Simulation summary

α-cristobalite SiO2(101) at a single-silanol coverage of 4.9 groups/nm², etch step (*CH2)2(*O)SiF + HCl(g) → (*CH2)2SiClF + *OH (HCl breaking the Si-O back bond; CH2 in place of two of the site's O neighbours), cell area 1.63 nm² | r2SCAN+rVV10 (remark: the saddle covers only a later part of the step; the saddle covers only part of the step) | Si-Cl distance at the transition state (a bond that the reaction forms): 2.78 Å | O-H distance at the transition state (a bond that the reaction forms): 0.98 Å | Cl-H distance at the transition state (a bond that the reaction breaks): 3.83 Å | Si-O distance at the transition state (a bond that the reaction breaks): 1.78 Å
H interstitial in low-density amorphous InGaZnO4 (5.24 g/cm³), 168-atom supercell, sample 3 | r2SCAN + transition-state theory (remark: a learned potential made the glass; the activation energy is too high, to judge by measurements) | activation energy of the defect's diffusivity (charge +1, 100 to 400 °C): 0.98 eV | log10 of the diffusivity's Arrhenius prefactor in cm²/s (charge +1, 100 to 400 °C): -3.1